Computed values

MgAl2GeN4 in I-42m, tetragonal
functional: r2SCAN meta-GGA
remark: doubtful
hole mass (harmonic mean over directions): 0.744 m_e

MgSc2SnO6 in R3, Zn substituting for Mg, 1 in 4
functional: r2SCAN meta-GGA
substitution energy: 2.93 eV